Calculated properties

Task: estimate the r2SCAN+U result for GaVF5 (space group C2/c).
Answer: theoretical density 4.17 g/cc and decomposition energy ΔE$_{d}$ (compound minus competing phases) 43 meV/atom

Q: What does r2SCAN give for FeNiP$_{6}$ (space group C2/m)?
A: The theoretical density is 4.32 g/cc, the decomposition energy ΔE$_{d}$ (compound minus competing phases) is -19 meV/atom, the cohesive energy is 4.11 eV per atom and the density of states at the Fermi level is 0.04 per eV per atom.